First-principles data

| Compound | Symmetry | System | Functional | Remark | Result |
|---|---|---|---|---|---|
| Ge15Si | #156 | - | PET-OMat-S (machine-learned potential) | - | volume 24 Å³/atom |
| SrBiO2I | Cmcm | - | r2SCAN | - | hole mass (harmonic mean over directions) 1.660 m_e |
| InTe | - | nanosheet | LDA | - | mean distance to the nearest neighbour 2.780 Å; height between the outermost atoms 3.706 Å; lattice constant a 4.240 Å; lattice constant b 11.18 Å; mean distance from the Te site to its 3 nearest neighbours 2.838 Å |
| CSiO4 | I41md | - | PBEsol | - | static dielectric constant 6 |
| Ga2Pd2Sm | #139 | -2.4% strain applied along the [100] axis | PBE | - | net magnetic moment 1.2 μB/atom |
| Cu3IrZr4 | #123 | - | r2SCAN | doubtful: it includes the strain energy of another functional's geometry | formation energy -0.3 eV/atom |
| CdMgSc2V2 | #65 | - | PBEsol | - | longest distance from V to its first shell of neighbours 2.889 Å |
| GeN8Si5 | #6 | (001) plane strained biaxially by -0.75% | PBE | - | hole mass (harmonic mean over directions) 1.129 m_e; energy relative to the unstrained cell 1.787 meV/atom; mean in-plane stress, positive in tension -3.335 GPa |